formula	symmetry	system	method	remark	result
cubic nickel monoaluminide (NiAl)	No. 221	calcium-for-nickel substitution (Ca_Ni)	optB86b-vdW on r²SCAN geometries	not checked against measurements; may not be converged with the cell's size	Ca impurity formation energy, referenced to bulk Ca and bulk Ni 3.74 eV
cubic trinickel silicide (Ni3Si)	No. 221	potassium-for-silicon substitution (K_Si)	optB86b-vdW on r²SCAN geometries	not checked against measurements	K impurity formation energy, referenced to bulk K and bulk Si 6.33 eV
orthorhombic molybdenum hemicarbide (Mo2C)	No. 60	nitrogen interstitial defect (N_i), most stable site, N takes a site of C and pushes that atom out, N next to 6 Mo and 1 C, host C displaced off the lattice sites, N taken from NH3 with release of H2	r²SCAN	not checked against measurements; the lowest interstitial has a host atom off its site, which may take a high barrier to reach; in the undisturbed crystal it would dissolve less, bind to vacancies more strongly and perhaps move faster	solution energy without ZPE correction 1.62 eV; ZPE-corrected solution energy 1.20 eV
an extra Ir atom in amorphous La2Hf2O7	-	charge +2, Fermi level at mid-gap, mean over cells' lowest sites	r²SCAN	not checked against measurements; a learned potential made the glass; the glass settled further in some cells	solution energy referenced to bulk Ir 3.10 eV; solution energy relative to an isolated Ir atom -4.00 eV
extra W atom in organosilicate glass (SiCOH) with CH2 as a quarter of its bridges	-	charge +2, Fermi level at mid-gap, mean over cells' lowest sites	DD-PBE0 on r²SCAN geometries	not checked against measurements; the glass is a bond-switching model; this method may prefer other sites	solution energy relative to an isolated W atom -0.50 eV
WSi2	I4/mmm	Rh on Si's site	PBEsol on r²SCAN geometries	not checked against measurements; may not be converged with the cell's size	Rh impurity formation energy, referenced to bulk Rh and bulk Si 2.24 eV
Zr	P63/mmc	F trapped at a vacancy, F next to 5 Zr, including the vacancy's formation, F taken from HF with release of H2	r²SCAN	not checked against measurements	solution energy without ZPE correction 0.32 eV; ZPE-corrected solution energy 0.26 eV
Nb4N3	I4/mmm	Na on Nb's site, the lowest of the inequivalent sites	optB86b-vdW on r²SCAN geometries	not checked against measurements	Na impurity formation energy, referenced to bulk Na and bulk Nb 1.58 eV
Mo3Si	Pm-3n	In on Mo's site	RPBE on r²SCAN geometries	not checked against measurements	In impurity formation energy, referenced to bulk In and bulk Mo 3.32 eV
a-GeS2	-	one CH4 molecule, at one cell's lowest site, centred 3.13 Å from the nearest atom of the undisturbed glass, closest contact H to S 2.91 Å	r²SCAN+rVV10	not checked against measurements; a learned potential made the glass	insertion energy (from the gas phase, negative when bound) -0.22 eV; zero-point correction to the dissolution energy 0.04 eV
an extra Be atom in fluorosilicate glass (SiOF) with 7% F	-	charge 0, mean over cells' lowest sites	PBEsol on r²SCAN geometries	not checked against measurements; the glass is a bond-switching model	solution energy referenced to bulk Be 0.68 eV; solution energy relative to an isolated Be atom -3.30 eV
cubic platinum dialuminide (PtAl2)	No. 225	scandium-for-platinum substitution (Sc_Pt)	optB86b-vdW on r²SCAN geometries	not checked against measurements	Sc impurity formation energy, referenced to bulk Sc and bulk Pt 4.00 eV
hexagonal dipalladium silicide (Pd2Si)	No. 189	zirconium-for-palladium substitution (Zr_Pd), the lowest of the inequivalent sites, rich limits set by the pure elements or spontaneous vacancies, ignoring other compounds	RPBE on r²SCAN geometries	not checked against measurements; the whole cell distorts, so it may depend on the cell's size	heat of solution of bulk zirconium at the Pd-rich limit -0.33 eV; heat of solution of bulk zirconium at the Si-rich limit -1.32 eV
trigonal Ni2Al3	No. 164	palladium-for-nickel substitution (Pd_Ni)	optB86b-vdW on r²SCAN geometries	not checked against measurements	Pd impurity formation energy, referenced to bulk Pd and bulk Ni -0.17 eV
an extra Pb atom in amorphous Si3N4	-	charge 0, mean over cells' lowest sites	HSE06 on r²SCAN geometries	not checked against measurements; a learned potential made the glass; the guest binds to a flaw of the glass in some cells	solution energy relative to an isolated Pb atom -1.06 eV
HfB2	P6/mmm	Re on Hf's site, rich limits set by the pure elements or spontaneous vacancies, ignoring other compounds	PBEsol on r²SCAN geometries	not checked against measurements; may not be converged with the cell's size	heat of solution of bulk rhenium at the Hf-rich limit 4.02 eV; heat of solution of bulk rhenium at the B-rich limit 0.78 eV
cubic titanium monocarbide (TiC)	No. 225	tin-for-titanium substitution (Sn_Ti), rich limits set by the pure elements or spontaneous vacancies, ignoring other compounds	PBEsol on r²SCAN geometries	not checked against measurements	heat of solution of bulk tin at the Ti-rich limit 5.40 eV; heat of solution of bulk tin at the C-rich limit 4.73 eV
hexagonal tantalum disilicide (TaSi2)	No. 180	tin-for-silicon substitution (Sn_Si), rich limits set by the pure elements or spontaneous vacancies, ignoring other compounds	r²SCAN	not checked against measurements	heat of solution of bulk tin at the Ta-rich limit 1.03 eV; heat of solution of bulk tin at the Si-rich limit 1.72 eV
cubic cobalt disilicide (CoSi2)	No. 225	argon interstitial defect (Ar_i), most stable site, Ar takes a site of Co and pushes that atom out, Ar next to 8 Si and 1 Co, host Co displaced off the lattice sites, Ar taken from Ar gas	RPBE on rescaled r²SCAN geometries	not checked against measurements	solution energy without ZPE correction 7.56 eV; ZPE-corrected solution energy (ZPE from r2SCAN) 7.60 eV
Ti2AlN	P63/mmc	B trapped at a vacancy of N, B next to 6 Ti, including the vacancy's formation, B taken from α-rhombohedral B, removed N referred to the pure element	RPBE on rescaled r²SCAN geometries	not checked against measurements	solution energy without ZPE correction 2.28 eV
Mo2N	I41/amd	Na on Mo's site	PBEsol on r²SCAN geometries	not checked against measurements; the host's order may not be its lowest; the perfect host can distort, which makes this less sure; may not be converged with the cell's size	Na impurity formation energy, referenced to bulk Na and bulk Mo 0.67 eV
hexagonal pentatitanium trisilicide (Ti5Si3)	No. 193	chromium-for-titanium substitution (Cr_Ti), the lowest of the inequivalent sites, rich limits set by the pure elements or spontaneous vacancies, ignoring other compounds	PBEsol on r²SCAN geometries	not checked against measurements	heat of solution of bulk chromium at the Ti-rich limit 0.44 eV; heat of solution of bulk chromium at the Si-rich limit -0.90 eV
orthorhombic dinickel silicide (Ni2Si)	No. 62	iridium-for-nickel substitution (Ir_Ni), the lowest of the inequivalent sites	optB86b-vdW on r²SCAN geometries	not checked against measurements	Ir impurity formation energy, referenced to bulk Ir and bulk Ni 0.08 eV
RuSi	Pm-3m	Hf on Ru's site	optB86b-vdW on r²SCAN geometries	not checked against measurements; may not be converged with the cell's size	Hf impurity formation energy, referenced to bulk Hf and bulk Ru 2.13 eV
tetragonal moly disilicide (MoSi2)	No. 139	scandium-for-molybdenum substitution (Sc_Mo), rich limits set by the pure elements or spontaneous vacancies, ignoring other compounds	PBEsol on r²SCAN geometries	not checked against measurements; may not be converged with the cell's size	heat of solution of bulk scandium at the Mo-rich limit 1.59 eV; heat of solution of bulk scandium at the Si-rich limit -0.21 eV
additional W atom in F-doped silica glass (SiOF) with 7% F	-	charge +3, Fermi level at mid-gap, mean over cells' lowest sites	HSE06 on r²SCAN geometries	not checked against measurements; the glass is a bond-switching model	solution energy relative to an isolated W atom 1.50 eV
TaC	Fm-3m	Cr on Ta's site	r²SCAN	not checked against measurements	Cr impurity formation energy, referenced to bulk Cr and bulk Ta 1.45 eV
a-La2Si2O7	-	one Ne atom, at one cell's lowest site, centred 2.68 Å from the nearest atom of the undisturbed glass, closest contact Ne to O 2.73 Å	r²SCAN+rVV10	not checked against measurements; a learned potential made the glass	insertion energy (from the gas phase, negative when bound) -0.12 eV; zero-point correction to the dissolution energy 0.02 eV
cubic purple gold (AuAl2)	No. 225	yttrium-for-gold substitution (Y_Au), rich limits set by the pure elements or spontaneous vacancies, ignoring other compounds	PBEsol on r²SCAN geometries	not checked against measurements	heat of solution of bulk yttrium at the Au-rich limit 3.02 eV; heat of solution of bulk yttrium at the Al-rich limit 1.66 eV
tetragonal dititanium nitride (Ti2N)	No. 136	P bound to the Ti vacancy, P next to 5 Ti and 1 N, host N displaced off the lattice sites, including the vacancy's formation, P taken from PH3 with release of H2, removed Ti referred to the pure element	RPBE on rescaled r²SCAN geometries	not checked against measurements	solution energy without ZPE correction 3.04 eV; ZPE-corrected solution energy (ZPE from r2SCAN) 2.87 eV
MoN	Pnma	La on Mo's site, rich limits set by the pure elements or spontaneous vacancies, ignoring other compounds	PBEsol on r²SCAN geometries	not checked against measurements; the perfect host can distort, which makes this less sure	heat of solution of bulk lanthanum at the Mo-rich limit 1.85 eV; heat of solution of bulk lanthanum at the N-rich limit 0.78 eV
a-Ta2O5	-	one Ne atom, at one cell's lowest site, centred 3.07 Å from the nearest atom of the undisturbed glass, closest contact Ne to O 3.07 Å	r²SCAN on r²SCAN+rVV10 geometries	not checked against measurements; a learned potential made the glass	insertion energy (from the gas phase, negative when bound) -0.08 eV